{"formula": "HgS₂TeZn₂", "sg": "#156", "xc": "r²SCAN", "lowest optical phonon at the zone centre (negative if imaginary) [cm⁻¹]": 30.07, "mean lattice thermal conductivity at 300 K [W/(m K)]": 1.875, "lattice thermal conductivity across the c axis at 300 K [W/(m K)]": 2.158, "mean lattice thermal conductivity at 300 K with a single isotope of each element [W/(m K)]": 1.899}
{"formula": "Ge₂Os₃Sc₃Si", "sg": "#189", "xc": "MACE-MPA-0 (machine-learned potential)", "lowest optical phonon at the zone centre (negative if imaginary) [cm⁻¹]": 91.24}
{"formula": "In2Al3P5", "sg": "I-4m2", "xc": "PBEsol", "lowest optical phonon at the zone centre (negative if imaginary) [cm⁻¹]": 58.16, "mean electronic relative permittivity": 9.257, "mean lattice thermal conductivity at 300 K [W/(m K)]": 26.66, "lattice thermal conductivity across the c axis at 300 K [W/(m K)]": 31.86, "mean lattice thermal conductivity at 300 K with a single isotope of each element [W/(m K)]": 26.71, "long-wavelength refractive index (mean over directions)": 3.042}
{"formula": "InSb-IV", "sg": "#63", "case": "under uniaxial strain of +1.2% in the [001] direction", "xc": "PBEsol", "lowest optical phonon at the zone centre (negative if imaginary) [cm⁻¹]": 16.56}
{"formula": "Cd2SnGeP4", "sg": "I-4", "xc": "MACE-MPA-0+D3(BJ) (machine-learned potential)", "lowest optical phonon at the zone centre (negative if imaginary) [cm⁻¹]": 50.30}
{"formula": "inverse Heusler GaMn₂Ni", "sg": "#216", "xc": "HSE06", "lowest optical phonon at the zone centre (negative if imaginary) [cm⁻¹]": 139.1}
{"formula": "GeV", "sg": "#198", "case": "lattice parameters set to RuGe values", "xc": "HSE06", "lowest optical phonon at the zone centre (negative if imaginary) [cm⁻¹]": 119.8}
{"formula": "Cu₂Ga₂ScY", "sg": "#164", "case": "under an applied pressure of 3 GPa", "xc": "HSE06", "lowest optical phonon at the zone centre (negative if imaginary) [cm⁻¹]": 91.79}
{"formula": "Ta8Al", "sg": "I4/mmm", "case": "-1% biaxial strain in the (001) plane", "xc": "r²SCAN", "lowest optical phonon at the zone centre (negative if imaginary) [cm⁻¹]": 71.86}
{"formula": "Ca5B3O9F", "sg": "Cm", "case": "+0.75% uniaxial strain along [010]", "xc": "r²SCAN", "lowest optical phonon at the zone centre (negative if imaginary) [cm⁻¹]": 37.71, "mean electronic relative permittivity": 2.784, "long-wavelength refractive index (mean over directions)": 1.669}
{"formula": "ORbTl", "sg": "#160", "xc": "r²SCAN", "lowest optical phonon at the zone centre (negative if imaginary) [cm⁻¹]": 61.59, "mean electronic relative permittivity": 5.073, "long-wavelength refractive index (mean over directions)": 2.252}
{"formula": "Ag₈CuNi", "sg": "#65", "case": "-1.5% (001) biaxial strain", "xc": "EAM (force field)", "lowest optical phonon at the zone centre (negative if imaginary) [cm⁻¹]": 67.37}
{"formula": "BrTeTl₃", "sg": "#12", "case": "-1.5% (100) biaxial strain", "xc": "PBEsol", "lowest optical phonon at the zone centre (negative if imaginary) [cm⁻¹]": 15.81}
{"formula": "CaN₂Sn", "sg": "#122", "xc": "HSE06", "lowest optical phonon at the zone centre (negative if imaginary) [cm⁻¹]": 156.7}
{"formula": "BrIN₂Zn₄", "sg": "#166", "xc": "PBEsol", "lowest optical phonon at the zone centre (negative if imaginary) [cm⁻¹]": 26.77}
{"formula": "GeMgP₂", "sg": "#122", "case": "under an applied pressure of 1.5 GPa", "xc": "LDA+SOC", "lowest optical phonon at the zone centre (negative if imaginary) [cm⁻¹]": 95.16}
{"formula": "BaO₃Pd", "sg": "#182", "xc": "PBEsol", "lowest optical phonon at the zone centre (negative if imaginary) [cm⁻¹]": -54.67, "mean electronic relative permittivity": 5.313, "long-wavelength refractive index (mean over directions)": 2.305}
{"formula": "AlI₄Na", "sg": "#82", "case": "lattice parameters set to CuAlI₄ values", "xc": "r²SCAN", "lowest optical phonon at the zone centre (negative if imaginary) [cm⁻¹]": 30.28, "mean electronic relative permittivity": 3.486, "long-wavelength refractive index (mean over directions)": 1.867, "birefringence (extraordinary less ordinary index)": -0.003}
{"formula": "GaMgSe₂Te₂Tl", "sg": "#5", "xc": "PET-MAD-S 1.6 (machine-learned potential)", "lowest optical phonon at the zone centre (negative if imaginary) [cm⁻¹]": 55.24}
{"formula": "GaOSe₂Y", "sg": "#129", "xc": "PBEsol", "lowest optical phonon at the zone centre (negative if imaginary) [cm⁻¹]": -106.1}
{"formula": "In₂Mg₆Rh", "sg": "#189", "xc": "PBEsol", "lowest optical phonon at the zone centre (negative if imaginary) [cm⁻¹]": 52.15, "resistivity from phonons at 300 K (in the basal plane) [μΩ cm]": 13.41, "resistivity from phonons at 300 K (along c) [μΩ cm]": 12.09, "electron-phonon coupling constant λ": 0.292, "electrons' mean free path at 300 K [nm]": 13.94}
{"formula": "NbTiVW", "sg": "#216", "case": "under an applied pressure of 4.5 GPa", "xc": "PBEsol", "lowest optical phonon at the zone centre (negative if imaginary) [cm⁻¹]": 174.4}
{"formula": "F₆PdZr", "sg": "#148", "xc": "r²SCAN", "lowest optical phonon at the zone centre (negative if imaginary) [cm⁻¹]": -26.86}
{"formula": "InNiRuSc", "sg": "#216", "xc": "optPBE-vdW", "lowest optical phonon at the zone centre (negative if imaginary) [cm⁻¹]": 155.2}